1. HgZnBiBr (P3m1), on the lattice of HgZnBiI: DFT (PBE) electronic density of states near the Fermi level (within about 0.2 eV) 0.219 states/eV per atom, Fermi velocity averaged over the Fermi surface 3.233 10⁵ m/s
2. BaFe₂HfO₆ (P4/mmm), keeping the BaAl₂HfO₆ lattice: DFT (PBEsol) electronic density of states near the Fermi level (within about 0.2 eV) 0.533 states/eV per atom, spin polarization near EF -59.37 %, largest atomic spin magnetic moment 1.984 μ_B
3. GeSiSn₂ (Pmm2): DFT (r2SCAN) (remark: doubtful) electronic density of states near the Fermi level (within about 0.2 eV) 0.030 states/eV per atom
4. CoTiNi2Ge4 (Pm), +1% biaxial strain in the (100) plane: PBE+SOC electronic density of states near the Fermi level (within about 0.2 eV) 0.549 states/eV per atom